First-principles data

missing O atom with S added, near the boundary of amorphous SiO2 on amorphous InGaZnO4 (model 2), within non-crystalline SiO2, 1.7 Å from interface no. 1 by DFT-HSE06 (remark: one site in one model) → M_tot (spin) for charge state +2 0.00 μB, distance from the S atom to its nearest bonded neighbor, O, in the +2 charge state 1.635 Å, intrinsic atomic orbital charge, S atom, q = +2 0.35 e